Simulation summary

rutile O<sub>2</sub>Sn, Sn-site Tc, charge 0, spin 3/2, about D2h symmetry, nucleus: Sn with 6 O at 2.06 to 2.07 Å, 3.71 Å from the atom with the most spin, mean of 4 alike, the higher in isotropic coupling's size of 2 such
functional: r²SCAN on HSE06 geometries
remark: the isotropic part lacks core polarization
Fermi contact term of the ¹¹⁹Sn hyperfine interaction: -43.6 MHz
axial component b of the tin-119 hyperfine tensor (A∥ = A<sub>iso</sub> + 2b): -1.43 MHz